Computed values

Q: What does rev-vdW-DF2//r2SCAN+rVV10 give for the reaction Ru(tmm)(CO)3 → Ru(tmm)(CO)2* + CO (Ru(tmm)(CO)3 = tricarbonyl(trimethylenemethane)ruthenium) at a full inhibitor layer of octylphosphonic acid (bound by OctPO3H2 + OH* → PC8H18O3* + H2O; 0.7 per nm²) on methylated amorphous SiO$_2$ with 2.8 × 10¹⁴ Si-CH$_3$/cm² and 1.4 × 10¹⁴ OH/cm² (SiOCH model) (1.45 nm² cell) (remark: not checked against measurements; a spectator ligand has slipped on or left its metal; from a constrained structure, not a true saddle; one patch of a glass that a learned potential made; the constraint may raise the top; the slab may have a lower form; the true top may be higher)?
A: The transition-state energy (relative to the separated reactants) is 1.98 eV, the activation barrier (from the adsorbed state) is 2.55 eV and the shift of the transition-state energy by the inhibitor (inhibited less uninhibited surface, each at its best site) is 0.77 eV.

Q: What does optB88-vdW//r2SCAN+rVV10 give for the reaction Hf(NMe2)4 → C8H23HfN4* + H* (by C-H scission; Hf(NMe2)4 = tetrakis(dimethylamido)hafnium) at a full inhibitor layer of 1,3-dimethylimidazol-2-ylidene (bound by IMe → C5H7N2* + ½ H2; 3.8 per nm²) on bare ruthenium(0001) (1.57 nm² cell) (remark: not checked against measurements; a higher saddle may lie on the way)?
A: The transition-state energy (relative to the separated reactants) is 2.19 eV, the activation barrier (from the adsorbed state) is 3.06 eV and the shift of the transition-state energy by the inhibitor (inhibited less uninhibited surface, each at its best site) is 4.92 eV.

Task: estimate the HSE06-D3(BJ)//r2SCAN+rVV10 result for the reaction [C8H17S]* + MoO2Cl2 → Cl* + [C8H17S]MoO2Cl at a full inhibitor layer of 1-octanethiol (bound by OctSH + OH* → C8H17S* + H2O; 4.5 per nm²) on a-Al$_2$O$_3$ with a surface OH coverage of 7.2 per nm² (1.11 nm² cell) (remark: not checked against measurements; one patch of a glass that a learned potential made; the slab has a lower form; the top may be a constrained point on the way into the layer).
Answer: transition-state energy (relative to the separated reactants) -0.28 eV

Task: estimate the rev-vdW-DF2//r2SCAN+rVV10 result for the reaction O-H* + MoO2Cl2 → O-MoO2Cl* + HCl at a full inhibitor layer of (dimethylamino)trimethylsilane (bound by SiMe3(NMe2) + H* → SiC3H9* + C2H7N; 2.0 per nm²), less one molecule per cell, on β-Si3N4(0001) with 6.0 OH and 6.0 NH per nm² (1.50 nm² cell) (remark: not checked against measurements; the slab has a lower form).
Answer: transition-state energy (relative to the separated reactants) 0.15 eV, activation barrier (from the adsorbed state) 0.68 eV, reaction energy (from the separated reactants to the adsorbed products) -0.16 eV and reaction energy (from the separated reactants to the separated products) 0.01 eV

Q: What does optB88-vdW//r2SCAN+rVV10 give for the reaction Ta(NtBu)(NMe2)3 → C10H26N4Ta* + H* (by C-H scission; Ta(NtBu)(NMe2)3 = (tert-butylimido)tris(dimethylamido)tantalum) at a full inhibitor layer of (dimethylamino)trimethylsilane (bound by SiMe3(NMe2) → SiC5H14N* + ½ H2; 2.0 per nm²) on bare tungsten(110) (1.48 nm² cell) (remark: not checked against measurements; the inhibitors move aside, over an unknown barrier)?
A: The transition-state energy (relative to the separated reactants) is 0.65 eV, the activation barrier (from the adsorbed state) is 1.62 eV, the shift of the transition-state energy by the inhibitor (inhibited less uninhibited surface, each at its best site) is 3.91 eV and the reaction energy (from the separated reactants to the adsorbed products) is -0.47 eV.